orthorhombic ordered Ba$_{0.5}$Ca$_{0.5}$ (space group Cmmm, no. 65) by r2SCAN+D3(BJ) (remark: doubtful) → direction-averaged ρλ 25.76 10⁻¹⁶ Ω m²
tetragonal ordered Zn$_{0.5}$Cd$_{0.5}$Se (space group P$\bar{4}$m2, no. 115) by r2SCAN → isotropic average of the lattice thermal conductivity tensor at 300 K 7.258 W/(m·K), lattice contribution to the thermal conductivity normal to the c axis at 300 K 7.503 W/(m·K), lattice thermal conductivity in the c direction at 300 K 6.770 W/(m·K), isotopically pure lattice thermal conductivity κ$_{pure}$ at 300 K, averaged over x, y and z 7.440 W/(m·K)
CsB2NbO6 (space group R-3m) by r2SCAN+D3(BJ)-ATM (remark: doubtful) → CBM effective mass 1.15 m_e
tetragonal InSbS$_{4}$ (space group I$\bar{4}$, no. 82) by PET-OMat-S (machine-learned potential) → wavenumber of the lowest-lying optical phonon at the Brillouin zone centre (negative if imaginary) 54.82 cm-1